PBEsol on r²SCAN geometries predicts that one impact of a neutral 25 eV Ar atom on slab of Si0.5Ge0.5(100)-(2×1) with one Cl at each end of every surface dimer (incident along the normal, aimed at a point 0.1 Å from the highest atom, which is Cl, on a line that passes 0.10 Å from Cl 2.0 Å above the top and 0.75 Å from Ge at the top, slab at 0 K) (remark: not checked against measurements; one trajectory, not a mean) has a total-energy difference, final state (relaxed slab, departed species at rest) minus initial state (undisturbed slab, free projectile) of 4.96 eV.

PBEsol on r²SCAN geometries predicts that one impact of a neutral 50 eV Ar atom on Cl-terminated Si(100)-(2×1) (one Cl per dimer atom) (incident along the normal, on a line that passes 0.51 Å from Cl 1.9 Å above the top and 0.27 Å from Si at the top, slab at 0 K) (remark: not checked against measurements; one trajectory, not a mean) has a total-energy difference, final state (relaxed slab, departed species at rest) minus initial state (undisturbed slab, free projectile) of 5.38 eV.

RPBE on r²SCAN geometries gives one impact of a neutral 25 eV Cl atom on HfO2(-111) (monoclinic, clean surface) (incident along the normal, aimed at a point 0.1 Å from the highest Hf atom, on a line that passes 1.69 Å from O at the top and 0.10 Å from Hf 0.9 Å below the top, slab at 0 K) (remark: not checked against measurements; one trajectory, not a mean; too near zero to tell its sign) a total-energy difference, final state (relaxed slab, departed species at rest) minus initial state (undisturbed slab, free projectile) of -0.05 eV.